DFT results

We ran r2SCAN+rVV10 on the etch step *HfBr + HBr(g) → *HfBr-Br + H (on 1 O) (HBr splitting its H-Br bond; once the site has reacted with 1 HBr) on bare monoclinic HfO2(001) (1.06 nm² cell) (remark: the surface is metastable, as it has a lower form) and found that its length of the new Hf-Br bond in the product is 2.93 Å.